Calculated properties

Formula & System & Functional & Remark & Result \\
\hline
clean rutile SnO2(110) surface after O → 2 F exchange at 3.1 O sites per nm² & reaction O(surface) + F2(g) → 2 F(surface) + 1/2 O2(g), periodic surface cell, 1.29 nm² in area & rev-vdW-DF2//r2SCAN+rVV10 & not checked against measurements; sensitive to the slab's thickness & ΔEr averaged over coverage from 0 to this value -4.64 eV \\
oxygen-modified NiSi(010) (initially bare, 3.5 adsorbed O/nm², Pnma indexing with b as the smallest lattice constant) & reaction 1/2 O2(g) → O(surface), periodic surface cell, 1.13 nm² in area & rev-vdW-DF2//r2SCAN+rVV10 & not checked against measurements; a rebuilt layer, which a real surface needn't reach; the starting surface has a lower form & ΔEr averaged over coverage from 0 to this value -3.73 eV; average reaction energy from 0.9 per nm² to this coverage -3.80 eV \\
In0.5Ga0.5As(110) surface carrying 11.0 adsorbed chlorine atoms per nm², with no adsorbates beforehand & reaction Cl(g) → Cl(surface), periodic surface cell, 1.46 nm² in area & HSE06//r2SCAN+rVV10 & r2SCAN+rVV10 missed its lab check on metals; a rebuilt layer, which a real surface needn't reach; the alloy is an ordered stand-in & ΔEr averaged over coverage from 0 to this value -2.77 eV \\
originally adsorbate-free Ge(100) with buckled dimer rows in p(2×2) order, with 3.1 I nm⁻² added by adsorption & reaction HI(g) → I(surface) + 1/2 H2(g), periodic surface cell, 1.28 nm² in area & RPBE//r2SCAN+rVV10 & r2SCAN+rVV10 missed its lab check on metals & ΔEr averaged over coverage from 0 to this value -1.13 eV \\
ruthenium (10-10) surface, bare before adsorption, with 4.4 × 10¹⁴ Cl atoms/cm² adsorbed & reaction HCl(g) → Cl(surface) + 1/2 H2(g), periodic surface cell, 0.92 nm² in area & RPBE//r2SCAN+rVV10 & r2SCAN+rVV10 missed its lab check; its electronic state is in doubt; r2SCAN+rVV10's magnetism here may be an artefact & ΔEr averaged over coverage from 0 to this value -1.32 eV \\
initially bare tetragonal SrTiO3(001), SrO-ended, after replacing 5.0 O per nm² by 2 F each & reaction O(surface) + F2(g) → 2 F(surface) + 1/2 O2(g), 1.21 nm² cell & RPBE//r2SCAN+rVV10 & not checked against measurements; a rebuilt layer, which a real surface needn't reach & ΔEr averaged over coverage from 0 to this value -5.56 eV \\
fluorinated monoclinic HfO2 (001) slab, 7.6 bridging F per nm², 1.9 O per nm² replaced by 2 F each & reaction O(surface) + 2 HF(g) → 2 F(surface) + H2O(g), periodic surface cell, 1.05 nm² in area & HSE06//r2SCAN+rVV10 & not checked against measurements; a rebuilt layer, which a real surface needn't reach; the starting surface has a lower form & ΔEr averaged over coverage from 0 to this value -1.68 eV; average reaction energy from 0.9 per nm² to this coverage -1.61 eV \\
initially bare Nb(110), after adsorbing 6.5 Br per nm² & reaction 1/2 Br2(g) → Br(surface), 0.92 nm² cell & rev-vdW-DF2//r2SCAN+rVV10 & r2SCAN+rVV10 missed its lab check & ΔEr averaged over coverage from 0 to this value -3.06 eV; average reaction energy from 4.3 per nm² to this coverage -2.86 eV \\
GaAs(110) surface carrying 8.9 adsorbed oxygen atoms per nm², with no adsorbates beforehand & reaction H2O(g) → O(surface) + H2(g), periodic surface cell, 1.35 nm² in area & (RPA+rSE)@PBEsol//r2SCAN+rVV10 & r2SCAN+rVV10 missed its lab check on metals; a rebuilt layer, which a real surface needn't reach & ΔEr averaged over coverage from 0 to this value -0.41 eV \\
fluorinated MgO(111), with 13.1 bridging F per nm², after adsorbing 8.7 HF per nm² & reaction HF(g) → HF(surface, split or whole), 0.92 nm² cell & HSE06//r2SCAN+rVV10 & not checked against measurements; a rebuilt layer, which a real surface needn't reach & ΔEr averaged over coverage from 0 to this value -1.17 eV; average reaction energy from 6.6 per nm² to this coverage -1.36 eV \\
diamond(100)-(2×1), with one H on each dimer atom, after replacing 1.0 H per nm² by Br & reaction H(surface) + HBr(g) → Br(surface) + H2(g), periodic surface cell, 1.01 nm² in area & rev-vdW-DF2//r2SCAN+rVV10 & r2SCAN+rVV10 missed its lab check on metals & ΔEr averaged over coverage from 0 to this value 0.48 eV \\
gold (111) surface, bare before adsorption, with 6.9 × 10¹⁴ F atoms/cm² adsorbed & reaction HF(g) → F(surface) + 1/2 H2(g), periodic surface cell, 0.87 nm² in area & r2SCAN+rVV10 & this method missed its lab check; a rebuilt layer, which a real surface needn't reach & ΔEr averaged over coverage from 0 to this value 0.95 eV \\
β-Si3N4(10-10) after exchange of 3.0 N/nm² for Br at a Br:N ratio of 3:1, starting from the bare surface & reaction N(surface) + 3 HBr(g) → 3 Br(surface) + NH3(g), periodic surface cell, 1.32 nm² in area & HSE06//r2SCAN+rVV10 & not checked against measurements; a rebuilt layer, which a real surface needn't reach; this coverage is unstable against its neighbours, or a lower structure was missed & ΔEr averaged over coverage from 0 to this value -3.68 eV; average reaction energy from 2.3 per nm² to this coverage -1.56 eV \\
4H-SiC(000-1), with one H on each top C atom, after replacing 9.2 H per nm² by Br & reaction H(surface) + 1/2 Br2(g) → Br(surface) + 1/2 H2(g), 0.98 nm² cell & r2SCAN+rVV10 & this method missed its lab check on metals; a rebuilt layer, which a real surface needn't reach; on the hexagonally stacked one of this polytype's two terraces & ΔEr averaged over coverage from 0 to this value 0.80 eV \\
rhodium (111) surface, bare before adsorption, with 4.0 × 10¹⁴ Cl atoms/cm² adsorbed & reaction 1/2 Cl2(g) → Cl(surface), periodic surface cell, 0.75 nm² in area & r2SCAN+rVV10 & this method missed its lab check; r2SCAN+rVV10's magnetism here may be an artefact & ΔEr averaged over coverage from 0 to this value -2.44 eV; average reaction energy from 1.3 per nm² to this coverage -2.44 eV \\
molybdenum (211) surface, bare before adsorption, with 8.3 × 10¹⁴ Br atoms/cm² adsorbed & reaction HBr(g) → Br(surface) + 1/2 H2(g), periodic surface cell, 0.97 nm² in area & RPBE//r2SCAN+rVV10 & r2SCAN+rVV10 missed its lab check; r2SCAN+rVV10's magnetism here may be an artefact & ΔEr averaged over coverage from 0 to this value -1.64 eV \\